When the (10-14) surface of Mg3MoO6 [R3] is calculated with DFT (r2SCAN) (remark: may be polar), the surface energy γ is 1.2 J/m2.
When Pd4FeMn3 [Cmmm] is calculated with DFT (r2SCAN), the ΔH_f is -0.4 eV atom⁻¹.
When Ir2SnO6 [Pnnm] is calculated with r2SCAN+rVV10, the maximum local magnetic moment is 0.29 μB, the magnetization is 0.00 T, the abs(P(E_F)) is 0.00 % and the magnetic energy difference ΔE = E_other − E_FM (lowest-energy other order) is -5 meV per magnetic atom.
When AlScCa3Sb4 [P-43n] is calculated with DFT (r2SCAN), the net magnetic moment μ is 0.0 μB per atom.
We ran DFT (r2SCAN) on Al3VZr2 [P6_3/mmc] and found that its ΔH_f is -0.5 eV atom⁻¹.
We ran DFT (r2SCAN) on Pa [Pm-3n] and found that its ΔH_f is 0.1 eV atom⁻¹.
We ran DFT (r2SCAN) on GaLaCa2S5 [Pnma] and found that its volumetric mass density is 3.54 g/cm3, its ΔE vs. competing phases is 73 meV per atom and its cohesion energy is 4.82 eV atom⁻¹.
We ran DFT (r2SCAN) on Y6Fe3Ni [P-6m2] and found that its volumetric mass density is 4.95 g/cm3, its ΔE vs. competing phases is 131 meV per atom, its cohesion energy is 4.30 eV atom⁻¹ and its electronic DOS g(E_F) is 0.65 per eV per atom.